* polar o-phase (Pca21) Hf0.5Zr0.5O2 (111) layer between two grounded Rh (111) contacts, 6 cation planes thick, ordered alloy, fcc Rh strained to fit the film, abrupt single-domain model, polarization counted from cubic fluorite, with 1/2 O added and 1/2 H added for each outermost cation at its top interface, polarized toward the top interface, at the interface that the polarization points toward: r2SCAN+rVV10 (remark: not checked against measurements) interfacial Hf–Rh contact density (Hf in the film, Rh in the electrode) 13.3 per nm², d_min(Hf_film–Rh_electrode) 3.21 Å, avg. contact length, film Hf to electrode Rh 3.53 Å, interfacial Zr–Rh contact density (Zr in the film, Rh in the electrode) 11.0 per nm², d_min(Zr_film–Rh_electrode) 3.28 Å, avg. contact length, film Zr to electrode Rh 3.54 Å